hybrid DFT (HSE06) predicts that triclinic Bi$_{4}$Cu$_{4}$W$_{7}$O$_{32}$Se [P1, #1] (remark: the magnetic order is undecided) has a magnetization M of 0.04 μB/atom.
r2SCAN+rVV10 predicts that orthorhombic Sn$_{3}$AgBa$_{3}$ [Imm2, #44] has a magnetization M of 0.00 μB/atom.
r2SCAN+rVV10 gives NdDyTe2 [R3m] (remark: 4f moments left out) a magnetization M of 0.00 μB/atom.
DFT (r2SCAN) gives tetragonal Zr$_{4}$Ca$_{3}$BaO$_{12}$ [P4/mmm, #123] a magnetization M of 0.00 μB/atom.